Computed values

formula	case	theory	remark	result
MoF6* → MoF5* + F* on I-precovered, Si-terminated Mo3Si(110) (5.2 I/nm²)	surface cell area 1.35 nm²	optB88-vdW//rev-vdW-DF2	the same calculation in rev-vdW-DF2 missed its lab check on clean surfaces' barriers	activation barrier from the adsorbed reactant 0.42 eV
Ni(tmeda)Cl2 adsorbed on Ni/Si-terminated NiSi(111) precovered with 5.2 Cl per nm²	1.54 nm² cell, tmeda: tetramethylethylenediamine	rev-vdW-DF2	the layer rearranges into a higher form than its reference, and a lower one may exist; the search may have missed a lower arrangement of the layer	shortest bond from adsorbate Cl to surface Si 2.21 Å; longest Ni-N bond length within the adsorbate 2.05 Å; longest C-N bond length within the adsorbate 1.49 Å; C-C bond length within the adsorbate 1.51 Å; longest Ni-Cl bond length within the adsorbate 2.26 Å
AlN (aluminum nitride)	Hf dopant on an Al site adjacent to a S dopant on a N site, charge +1, spin 1/2, about Cs symmetry, nucleus: S with 3 Al at 2.21 Å and 1 Hf at 2.41 Å, part of the defect, 2.41 Å from the atom with the most spin	HSE06	the isotropic part lacks core polarization	isotropic ³³S hyperfine coupling a -12.5 MHz; axial ³³S hyperfine coupling b (A∥ = a + 2b) -0.86 MHz
amorphous In-Ga-Zn oxide (In:Ga:Zn = 5:1:6)	O atom (neighbours In at 2.11 Å (which has 5 O), In at 2.17 Å (5 O), In at 2.20 Å (5 O)), defect-free, quenched sample 6, 1 eV broadening, energy scale calibrated to ZnO's measured peak	LAK with a full core hole on r²SCAN geometries	such values missed their lab check; a learned potential made the glass	onset of the O K-edge absorption (where the cross-section reaches 0.25 Mb) 531.14 eV; centroid of the O K-edge absorption (over 528 to 548 eV) 538.18 eV; peak energy of the O K-edge absorption (1st of 3 peaks) 532.7 eV; peak energy of the O K-edge absorption (2nd of 3 peaks) 537.0 eV; peak energy of the O K-edge absorption (3rd of 3 peaks) 544.2 eV